Formula & Symmetry & System & Theory & Remark & Result \\
\hline
TaMo$_3$S$_4$Te$_4$ & Pm, no. 6 & iodine substitutional on tellurium (site 3 of 4), 1-in-8 replacement & HSE06 & - & density of states N(E) averaged over approximately E$_F$ ± 0.4 eV 0.176 states/eV per atom \\
Zr8ZnN4 & P-1 & neutral Zr vacancy (site 2 of 2), 26-atom cell & HSE12s & - & density of states N(E) averaged over approximately E$_F$ ± 0.4 eV 0.471 states/eV per atom \\
TiPt$_2$Se$_3$Te$_3$ & P3m1, no. 156 & - & LDA & - & density of states N(E) averaged over approximately E$_F$ ± 0.4 eV 0.528 states/eV per atom; spin polarization P close to the Fermi level 15.50 %; maximum spin magnetic moment on a single atom 0.235 μB \\
MgScPt & P31m, no. 157 & indium substitutional on magnesium, 1-in-9 replacement & r2SCAN & - & density of states N(E) averaged over approximately E$_F$ ± 0.4 eV 0.693 states/eV per atom \\
B2 rhodium aluminide & - & - & AM05 & - & density of states N(E) averaged over approximately E$_F$ ± 0.4 eV 0.334 states/eV per atom \\
SrAl & Cmcm, no. 63 & - & rMS-RPBEl & - & density of states N(E) averaged over approximately E$_F$ ± 0.4 eV 0.710 states/eV per atom \\
ZrRhPdNi & Pmmm, no. 47 & gold substitutional on rhodium, 1-in-8 replacement & N12 & - & density of states N(E) averaged over approximately E$_F$ ± 0.4 eV 0.766 states/eV per atom; maximum spin magnetic moment on a single atom 0.000 μB \\
Cu5Si & Cm & neutral Si-on-Cu antisite (site 3 of 5), 36-atom cell & r2SCAN & - & density of states N(E) averaged over approximately E$_F$ ± 0.4 eV 0.276 states/eV per atom \\
La$_3$Rh$_2$In$_3$ & P31m, no. 157 & neutral native indium interstitial, cell size N$_{atoms}$ = 24 & PBEsol & - & density of states N(E) averaged over approximately E$_F$ ± 0.4 eV 0.663 states/eV per atom \\
VTiCN & R3m, no. 160 & phosphorus substitutional on nitrogen (next to 6 Ti), 1-in-8 replacement & r2SCAN+D3(BJ) & - & density of states N(E) averaged over approximately E$_F$ ± 0.4 eV 0.480 states/eV per atom \\
Ti$_2$V$_2$C$_3$N & R$\bar{3}$m, no. 166 & - & BEEF-vdW & - & density of states N(E) averaged over approximately E$_F$ ± 0.4 eV 0.459 states/eV per atom \\
Hf$_2$Ti$_2$GeSi$_7$ & C2, no. 5 & arsenic substitutional on germanium, 1-in-4 replacement & rev-vdW-DF2 & - & density of states N(E) averaged over approximately E$_F$ ± 0.4 eV 0.328 states/eV per atom \\
Mg$_3$Pd$_2$Ag$_3$ & P$\bar{6}$2m, no. 189 & - & optB88-vdW & - & density of states N(E) averaged over approximately E$_F$ ± 0.4 eV 0.320 states/eV per atom \\
Sn$_7$Ge$_2$Si$_7$ & P2, no. 3 & neutral tin vacancy (site 1 of 5), cell size N$_{atoms}$ = 32 & r2SCAN & doubtful: a label or description may not fit the structure that was computed & density of states N(E) averaged over approximately E$_F$ ± 0.4 eV 0.167 states/eV per atom \\
Cr$_5$Ge$_3$C & P6$_3$/mcm, no. 193 & - & optB88-vdW & - & density of states N(E) averaged over approximately E$_F$ ± 0.4 eV 0.962 states/eV per atom; spin polarization P close to the Fermi level -1.21 %; maximum spin magnetic moment on a single atom 0.710 μB \\
Y2NbIr3 & P63/mmc & - & HSEsol & - & density of states N(E) averaged over approximately E$_F$ ± 0.4 eV 0.517 states/eV per atom \\
AcMnOTe$_2$ & C2/m, no. 12 & neutral hydrogen interstitial, cell size N$_{atoms}$ = 30 & SOGGA & not the ground state & density of states N(E) averaged over approximately E$_F$ ± 0.4 eV 0.349 states/eV per atom; spin polarization P close to the Fermi level 31.96 %; total magnetization of the cell 23.53 μB; maximum spin magnetic moment on a single atom 3.987 μB \\
Zr$_3$Ti$_4$NiSi$_8$ & Pm, no. 6 & neutral silicon vacancy (site 4 of 8), cell size N$_{atoms}$ = 32 & r2SCAN & - & density of states N(E) averaged over approximately E$_F$ ± 0.4 eV 0.561 states/eV per atom \\
URuSi & Pnma, no. 62 & - & PBEsol & doubtful: the cells may be in different spin or electronic states, so their differences needn't come from the stated change & density of states N(E) averaged over approximately E$_F$ ± 0.4 eV 1.518 states/eV per atom \\
La2Au3Zn6 & P31m & - & PBEsol & - & density of states N(E) averaged over approximately E$_F$ ± 0.4 eV 0.573 states/eV per atom \\
Fe5Ga3 & Cmmm & - & PBEsol & - & density of states N(E) averaged over approximately E$_F$ ± 0.4 eV 0.876 states/eV per atom; spin polarization P close to the Fermi level -56.79 %; maximum spin magnetic moment on a single atom 2.055 μB \\
CsCoS$_2$ & Immm, no. 71 & - & PBEsol & - & density of states N(E) averaged over approximately E$_F$ ± 0.4 eV 0.773 states/eV per atom; spin polarization P close to the Fermi level -12.21 %; maximum spin magnetic moment on a single atom 0.488 μB \\
Pt$_5$Ag$_3$ & Cm, no. 8 & neutral platinum vacancy (site 1 of 3), cell size N$_{atoms}$ = 32 & PBEsol & - & density of states N(E) averaged over approximately E$_F$ ± 0.4 eV 0.778 states/eV per atom \\
TiMoS$_4$ & P$\bar{6}$m2, no. 187 & niobium substitutional on titanium, doped with 11.1% niobium & GFN1-xTB (tight binding) & doubtful: it relaxed to a cell whose proportions differ from the given one's by over 8% & density of states N(E) averaged over approximately E$_F$ ± 0.4 eV 0.406 states/eV per atom \\
Hf2Zr2C3 & P-1 & - & MVS & - & density of states N(E) averaged over approximately E$_F$ ± 0.4 eV 0.307 states/eV per atom \\
HfPd$_9$Zn$_2$ & P4/mmm, no. 123 & gold substitutional on palladium (site 3 of 4), 1-in-18 replacement & r2SCAN+rVV10 & - & density of states N(E) averaged over approximately E$_F$ ± 0.4 eV 0.695 states/eV per atom \\
SrPd$_2$SnAs & Cmme, no. 67 & silicon substitutional on arsenic, 1-in-6 replacement & r2SCAN+rVV10 & - & density of states N(E) averaged over approximately E$_F$ ± 0.4 eV 0.456 states/eV per atom \\
Hf2CoSn & P21/m & - & r2SCAN+rVV10 & - & density of states N(E) averaged over approximately E$_F$ ± 0.4 eV 0.696 states/eV per atom \\
Ta$_2$Nb$_2$MoP$_5$ & P$\bar{6}$m2, no. 187 & - & r2SCAN & - & density of states N(E) averaged over approximately E$_F$ ± 0.4 eV 0.288 states/eV per atom \\
RhSn$_2$ & Fm$\bar{3}$m, no. 225 & antimony substitutional on tin, 1-in-16 replacement & PBEsol & - & density of states N(E) averaged over approximately E$_F$ ± 0.4 eV 0.369 states/eV per atom \\
Nb$_2$AsP & Cm, no. 8 & hafnium substitutional on niobium (site 3 of 6), doped with 8.33% hafnium & LAK & - & density of states N(E) averaged over approximately E$_F$ ± 0.4 eV 0.341 states/eV per atom \\
Y$_8$SiTe$_3$Se$_3$ & R$\bar{3}$m, no. 166 & sulfur substitutional on selenium, 1-in-6 replacement & PBEsol & - & density of states N(E) averaged over approximately E$_F$ ± 0.4 eV 0.453 states/eV per atom \\